Calculated properties

Q: What does DFT (PBE) give for ScHf4N5 in I4/m?
A: The a is 7.172 angstrom, the unit-cell parameter c is 4.526 angstrom, the volumetric mass density is 11.83 g/cm³, the avg. NN distance rNN is 2.261 angstrom and the minimum atomic pair distance r_min is 2.261 angstrom.

Q: What does DFT (PBE) give for Mo3CrN4 in P-3m1, no. 164 (remark: doubtful)?
A: The a is 2.838 angstrom, the unit-cell parameter c is 11.06 angstrom, the volumetric mass density is 8.518 g/cm³, the avg. NN distance rNN is 2.128 angstrom and the minimum atomic pair distance r_min is 2.081 angstrom.

Task: estimate the DFT (r2SCAN) result for substitutional Ge on the P site (Ge_P) (next to 4 In) in In2GaP3 in P3m1, no. 156 (8.33% Ge substitution).
Answer: a 4.063 angstrom, unit-cell parameter c 10.11 angstrom, ⟨d⟩ from the doped site to its 4 NNs 2.581 angstrom and volume change per atom 0.835 %

Task: estimate the DFT (PBE) result for substitutional Pb on the Li site (Pb_Li) (4-fold site) in Li2ZnCdP2 in P-4m2, no. 115 (25% Pb substitution).
Answer: a 4.412 angstrom, unit-cell parameter c 6.318 angstrom, ⟨d⟩ from the doped site to its 4 NNs 2.794 angstrom and volume change per atom 17.24 %

Task: estimate the DFT (PBEsol) result for Sb4AsPS4 in Cm.
Answer: a 10.51 angstrom, cell length b 3.926 angstrom, unit-cell parameter c 12.11 angstrom, volumetric mass density 5.256 g/cm³, avg. NN distance rNN 2.462 angstrom and interaxial angle β in the conventional cell 114.2 °

Task: estimate the DFT (PBEsol) result for substitutional F on the O site (F_O) in rutile-type zirconium(IV) oxide (doped with 12.5% fluorine and biaxially strained by +1% in the (001) plane).
Answer: a 4.902 angstrom, unit-cell parameter c 3.251 angstrom, ⟨d⟩ from the doped site to its 3 NNs 2.259 angstrom and volume change per atom 0.872 %

Q: What does PBE+D3(BJ) give for substitutional Se on the I site (Se_I) (3-fold site) in ZrTiN2I2 in Pmm2, no. 25 (1 out of 8)?
A: The a is 3.559 angstrom, the cell length b is 4.022 angstrom, the unit-cell parameter c is 9.145 angstrom, the ⟨d⟩ from the doped site to its 3 NNs is 2.722 angstrom and the volume change per atom is -1.314 %.

Task: estimate the DFT (LDA) result for cubic gallium mononitride.
Answer: a 4.461 angstrom, volumetric mass density 6.266 g/cm³, avg. NN distance rNN 1.932 angstrom and minimum atomic pair distance r_min 1.932 angstrom
When it is measured, a = 4.52 Å (3C, 298 K) and the density is 6.095 g/cm³ (zincblende).